DFT results

Q: What does Stillinger-Weber (force field) give for Zn₃Hg₃Se₃STe₂ (#8)?
A: The K0 is 61 GPa.

Task: estimate the DFT-PBEsol result for a neutral Cu antisite on the Co site in Sn₂Co₂CuAg₃ (#166) (32-atom host supercell).
Answer: mean radial shift ⟨Δr⟩ of the defect's first neighbours (negative if inward) 0.013 Å and max. displacement of host atoms 0.354 Å

Q: What does DFT-PBEsol give for Mn substituting for Co in CoPt3 (P-6m2) (1 in 9)?
A: The electronic density of states near the Fermi level (within about 0.4 eV) is 1.123 states/eV per atom, the spin polarization near the Fermi level is -31.34 % and the largest local spin magnetic moment μ_spin is 3.522 μ_B.

Task: estimate the DFT-PBEsol result for ordered Hg₀.₂Zn₀.₈S₀.₆Te₀.₄ (#8).
Answer: shear sound speed (polycrystalline) 2.111 km s⁻¹ and Debye temperature from elastic constants 245.7 K

Task: estimate the DFT-HSE06 result for ordered NaInAs₀.₂₅P₀.₇₅ (#1).
Answer: calculated density 3.872 g cm⁻³, average distance from each atom to its closest neighbor 2.717 Å, lattice constant a 5.561 Å, b 8.078 Å, c-axis length 8.380 Å and average nearest-neighbor distance around P (CN = 7) 2.867 Å

Task: estimate the DFT-r2SCAN result for Sn replacing Ca (site 2 of 2) in V₂Ca₃O₈ (#12) (site fraction 1/12).
Answer: ΔE_sub 5.02 eV

Q: What does r2SCAN+D3(BJ)-ATM give for Zr replacing Bi (3-fold site) in smirnite (Bi₂TeO₅) (site fraction 1/8)?
A: The ΔE_sub is -4.90 eV.

Q: What does SG4 give for the (001) surface of Sc3Au2Ga4 (C2/m) (7.3 Å film)?
A: The electronic density of states near the Fermi level (within about 0.2 eV) is 0.548 states/eV per atom.

Q: What does DFT-r2SCAN give for the (10-10) surface of Y2SiSe (R-3m) (3.5 Å film)?
A: The average distance from each atom to its closest neighbor is 2.763 Å, the separation of the film's two opposite outermost atomic planes is 5.500 Å and the smallest interatomic separation is 2.673 Å.

Task: estimate the r2SCAN+D3(BJ) result for TaZrSe₂Te₂ (#164).
Answer: lattice constant a 3.735 Å and c-axis length 12.98 Å

Q: What does DFT-PBEsol give for PdPtSi (#6)?
A: The electronic density of states near the Fermi level (within about 0.4 eV) is 0.218 states/eV per atom.

Task: estimate the DFT (LDA) result for AgPd₂Sc (#123) (remark: doubtful: the average over energy may be far from the value at the Fermi level itself, and can even change the other way).
Answer: electronic density of states near the Fermi level (within about 0.4 eV) 0.582 states/eV per atom

Task: estimate the DFT-HSE06 result for the SnV₂ (101) surface (#139) (12.1-Å-thick slab).
Answer: work function φ 3.43 eV

Task: estimate the PET-OMat-S (machine-learned potential) result for Ga₄Al₂PBi₅ (#146).
Answer: enthalpy of formation 0.03 eV per atom

Task: estimate the r2SCAN+SOC result for Cu₂Pt₃Ti (#10).
Answer: electronic density of states near the Fermi level (within about 0.4 eV) 0.397 states/eV per atom

Task: estimate the DFT-r2SCAN result for the Co₄Rh₃ (11-20) surface (#166) (5.2-Å-thick slab).
Answer: total magnetic moment per atom 1.61 μB per atom